Simulation summary

r²SCAN+rVV10 run on bare Cu(111), tetrakis(ethylmethylamido)hafnium adsorbed, 1.48 nm² cell finished: shortest distance from the molecule's Hf to the surface's Cu = 3.02 Å, shortest distance from the molecule's N to the surface's Cu = 2.22 Å, elongation of the molecule's most stretched Hf-N bond on adsorption = 4 %, net Bader charge of the adsorbed molecule = 0.11 e